* La3Se4 (No. 166): optB88-vdW average DOS within approximately ±0.2 eV of the Fermi level 0.368 states/eV per atom
* C2H2N2S (No. 62): r2SCAN+D3(BJ) computed E_gap 2.42 eV
* MoAgCl6 (No. 148), +1% uniaxial deformation along [1-100]: HISS net spin moment 0.12 μB/atom
* Be3Cd3SeTe5 (No. 156): DFT (PBEsol) elastic-constant Debye temperature T_D 217.9 K